Simulation summary

compound & symmetry & method & result \\
\hline
F8RhSb & P-1 & r2SCAN+rVV10 & crystallographic density Dx 4.63 g/cm3; atomization energy per atom 3.75 eV/atom \\
AsILa4O4 & Cmmm & r2SCAN+rVV10 & crystallographic density Dx 6.33 g/cm3; ΔE vs. competing phases 6 meV atom⁻¹; atomization energy per atom 6.44 eV/atom \\
ClCrInO4 & P4/n & r2SCAN+rVV10 & crystallographic density Dx 3.84 g/cm3; ΔE vs. competing phases 19 meV atom⁻¹; atomization energy per atom 4.45 eV/atom \\
BaCd2Pt & Cmcm & PBE & crystallographic density Dx 8.65 g/cm3; ΔE vs. competing phases -22 meV atom⁻¹; atomization energy per atom 2.76 eV/atom; DOS at the Fermi level 0.50 per eV per atom \\
Ca3Sb2 (calcium antimonide) & Pnma & r2SCAN+rVV10 & crystallographic density Dx 3.77 g/cm3; ΔE vs. competing phases 28 meV atom⁻¹; atomization energy per atom 3.64 eV/atom \\
IMoNa3O4 & P4/nmm & r2SCAN+U & crystallographic density Dx 3.54 g/cm3; ΔE vs. competing phases 83 meV atom⁻¹ \\
BaCu2S2 & I4/mmm & r2SCAN+rVV10 & crystallographic density Dx 5.81 g/cm3; ΔE vs. competing phases 8 meV atom⁻¹; atomization energy per atom 4.46 eV/atom \\
Bi2PPt6 & I4/mmm & r²SCAN & crystallographic density Dx 16.50 g/cm3; ΔE vs. competing phases 33 meV atom⁻¹; atomization energy per atom 4.93 eV/atom; DOS at the Fermi level 0.47 per eV per atom \\
MgIrP & Pnma & r²SCAN & crystallographic density Dx 9.26 g/cm3; atomization energy per atom 4.77 eV/atom; DOS at the Fermi level 0.254 per eV per atom \\
ZIF built from Mg nodes and linkers having F in positions 2, 4 and 5 & - & r2SCAN-D4 & mass per unit volume 1.05 g/cm3 \\
LaI2 (lanthanum diiodide) & P-3m1 & r2SCAN+rVV10 & crystallographic density Dx 5.45 g/cm3; ΔE vs. competing phases 72 meV atom⁻¹; atomization energy per atom 3.96 eV/atom; DOS at the Fermi level 0.71 per eV per atom \\
Al4Co2Ni3 & Cmmm & r²SCAN & crystallographic density Dx 6.35 g/cm3; ΔE vs. competing phases 21 meV atom⁻¹; atomization energy per atom 4.75 eV/atom; DOS at the Fermi level 0.42 per eV per atom \\
INbO6 & P2_1/c & r2SCAN+D4 & crystallographic density Dx 5.28 g/cm3; ΔE vs. competing phases 37 meV atom⁻¹ \\
Ga4V2Zr & I4/mmm & r²SCAN & crystallographic density Dx 7.21 g/cm3; ΔE vs. competing phases -51 meV atom⁻¹; atomization energy per atom 4.27 eV/atom; DOS at the Fermi level 0.17 per eV per atom \\
La2O2Se (lanthanum oxyselenide) & I4/mmm & r²SCAN & crystallographic density Dx 6.24 g/cm3; ΔE vs. competing phases -114 meV atom⁻¹; atomization energy per atom 6.61 eV/atom \\
CaHNiSi & P4/nmm & r2SCAN+rVV10 & crystallographic density Dx 3.62 g/cm3; atomization energy per atom 4.16 eV/atom; DOS at the Fermi level 0.306 per eV per atom \\
BIOsY2 & P-6m2 & PBE & crystallographic density Dx 7.47 g/cm3; ΔE vs. competing phases 89 meV atom⁻¹; atomization energy per atom 5.51 eV/atom; DOS at the Fermi level 0.58 per eV per atom \\
As2Ni2PSb & Pm & r²SCAN & crystallographic density Dx 6.94 g/cm3; ΔE vs. competing phases 41 meV atom⁻¹; atomization energy per atom 3.76 eV/atom; DOS at the Fermi level 0.37 per eV per atom \\
KNaSO4 & P3m1 & r²SCAN & crystallographic density Dx 2.72 g/cm3; ΔE vs. competing phases 14 meV atom⁻¹; atomization energy per atom 4.32 eV/atom \\
SiVZr & P4/nmm & r²SCAN & crystallographic density Dx 5.78 g/cm3; ΔE vs. competing phases -68 meV atom⁻¹; atomization energy per atom 5.82 eV/atom; DOS at the Fermi level 0.43 per eV per atom \\
Rb3SbTe4 & P1 & r2SCAN+rVV10 & crystallographic density Dx 4.54 g/cm3; atomization energy per atom 2.70 eV/atom \\
Ba2MnO6Pb & Fm-3m & r2SCAN+U & crystallographic density Dx 7.67 g/cm3; ΔE vs. competing phases 68 meV atom⁻¹ \\
Ca3TeO6 (calcium orthotellurate) & P2_1/c & r²SCAN & crystallographic density Dx 4.40 g/cm3; atomization energy per atom 5.17 eV/atom \\
Ag2AuTe2Tl & C2/m & r2SCAN+rVV10 & crystallographic density Dx 9.16 g/cm3; ΔE vs. competing phases 30 meV atom⁻¹; atomization energy per atom 3.05 eV/atom \\